Simulation summary

crystal & functional & theoretical Eg^dir [eV] & expt. \\
\hline
ramsdellite manganese dioxide & hybrid DFT (HSE06) & 3.07 & MnO2 (β, P42/mnm): band gap = 0.26 eV \\